| Crystal | Symmetry | Case | Theory | ΔH_f [eV/atom] | expt. |
|---|---|---|---|---|---|
| orthorhombic H4 O4 Pb1 | Fdd2, No. 43 | - | r²SCAN+rVV10 | -1.02 | - |
| tetragonal Ge1 Te4 Tl2 Zn1 | I-42m, No. 121 | - | r²SCAN+rVV10 | -0.33 | - |
| monoclinic Ir1 Li2 O4 | P2/c, No. 13 | - | r²SCAN | -1.34 | - |
| PdSeS | P21/c | - | vdW-DF3-opt2 | -0.28 | - |
| tetragonal Al1 As1 O4 | I-4, No. 82 | - | r²SCAN | -2.16 | Al1 As1 O4 (P3121): formation enthalpy = -1431.1 kJ/mol (298.15 K) |
| orthorhombic Fe1 Mn4 Os1 | Cmmm, No. 65 | - | r²SCAN | -0.01 | - |
| tetragonal Ba1 O6 Ti1 U1 | P4/nmm, No. 129 | - | r²SCAN+U | -3.29 | - |
| rhombohedral B1 Cl1 N2 Sr2 | R-3m, No. 166 | - | r²SCAN+rVV10 | -1.75 | - |
| monoclinic Cu1 O5 Ti2 | Cc, No. 9 | - | r²SCAN+U | -2.60 | - |
| orthorhombic perovskite SmGaO3 | - | - | PBE | -2.63 | - |
| monoclinic K1 Na5 O3 | C2/m, No. 12 | - | PBE | -1.14 | - |
| rhombohedral Cu1 F6 Ni1 | R32, No. 155 | - | r²SCAN+U | -1.74 | - |
| rhombohedral Ac2 Mg1 O6 Zr1 | R-3, No. 148 | - | r²SCAN | -3.59 | - |
| cubic F6 K1 Rb2 Rh1 | Fm-3m, No. 225 | - | PBE | -2.37 | - |
| La3Te2I2 | R-3m | - | r²SCAN+rVV10 | -1.75 | - |
| rhombohedral Br6 Pb2 Sn1 | R-3m, No. 166 | - | vdW-DF-cx | -0.83 | - |
| MnWO4 | I41md | - | PBE+U | -2.15 | MnWO4 (monoclinic, P2/c): formation enthalpy = -1305 kJ/mol (298 K) |
| La2O2NF | C2/m | - | r²SCAN | -3.24 | - |
| cryolite-type Na3YF6 | P21/c | - | r²SCAN | -3.52 | - |
| orthorhombic Fe2 Mn4 Si3 | Amm2, No. 38 | - | r²SCAN | -0.32 | - |
| orthorhombic Br4 Ca1 Na2 | Cmmm, No. 65 | - | PBE | -1.79 | - |
| monoclinic F14 Li2 O1 Ti2 W1 | C2, No. 5 | - | r²SCAN+rVV10 | -3.36 | - |
| tetragonal Gd2 Hg1 Se4 | I-42d, No. 122 | - | r²SCAN | -1.56 | - |
| triclinic As1 F8 Sb1 | P1, No. 1 | - | r²SCAN+D3 | -2.33 | - |
| rhombohedral As2 Ba1 Sn2 | R-3m, No. 166 | - | r²SCAN+rVV10 | -0.66 | - |
| tetragonal Co1 Fe1 Se2 | P-4m2, No. 115 | - | r²SCAN+rVV10 | -0.29 | - |
| CaOs2B2 | I4/mmm | - | PBE | -0.24 | - |
| tetragonal F4 Ni1 O1 Tl4 | P4/nmm, No. 129 | - | r²SCAN+U | -1.68 | - |
| rhombohedral Al3 B4 Ho1 O12 | R32, No. 155 | - | PBE | -2.81 | - |
| tetragonal Pt4 Ru4 Sb1 | I4_1/amd, No. 141 | - | r²SCAN | -0.09 | - |
| monoclinic P2 Pt5 | C2/c, No. 15 | spin-restricted | PBE | -0.27 | - |
| monoclinic Mn1 O6 V2 | C2/m, No. 12 | - | PBE+U | -2.37 | - |